When H4NiO2Br2 [C2/m, #12] is calculated with PBEsol, the largest spin moment on one atom is 1.446 μB.
We ran HSE06 on PbMnWO6 [P312, #149] (AFM ↑↑↓↓) and found that its largest spin moment on one atom is 2.949 μB.
When MnTe [I-4m2, #119] is calculated with HSE06, the largest spin moment on one atom is 4.587 μB. Measurements on MnTe (NiAs type, P63/mmc) find an ordered moment of 5 μB (for Mn).
When Eu2H3Cl [P-3m1, #164] is calculated with HSE06, the largest spin moment on one atom is 6.813 μB.